4H-SiC in P63mc, Mg on Si's site next to Sc on Si's site, 4H polytype, charge +1, spin 2, on the hexagonal site of Si and the quasi-cubic site of Si, about Cs symmetry, nucleus: Si with 4 C at 1.86 to 1.89 Å, 5.98 Å from the atom with the most spin, mean of 2 alike | PBEsol on HSE06 geometries (remark: the ground state is unsure; not a gapped ground state in this method; the isotropic part lacks core polarization) | isotropic hyperfine interaction with the ²⁹Si nucleus 5.03 MHz | ²⁹Si anisotropic HFCC A_aniso (A∥ = A_iso + 2A_aniso) -0.48 MHz
Si-I, interstitial Ni atom adjacent to a substitutional S atom (Ni_i–S_Si), charge +1, spin 1/2, about C1 symmetry, nucleus: Si with 1 Ni at 2.28 Å and 3 Si at 2.31 to 2.34 Å, 2.28 Å from the atom with the most spin | DD-PBE0 on HSE06 geometries (remark: the isotropic part lacks core polarization) | isotropic hyperfine interaction with the ²⁹Si nucleus -22.5 MHz | ²⁹Si anisotropic HFCC A_aniso (A∥ = A_iso + 2A_aniso) -18.4 MHz